We ran rev-vdW-DF2 on the band of the bend of OH bonded to Si (the lower in wavenumber of 2 such; one mode per cell) at the reacting site after the step Mg-O-H* + Hf(NMe2)4 → Mg-O-Hf(NMe2)3* + HNMe2 (earlier: MgCp2 binds at O-H and loses Cp as CpH, then H2O replaces the grafted group's Cp with OH, releasing CpH) on α-cristobalite SiO2(101) with 4.9 single silanols per nm² (1.6 nm² cell) (remark: not checked against measurements; the product may have lower forms) and found that its IR band intensity per simulation cell (electric field along the surface normal) is 3.4 km/mol.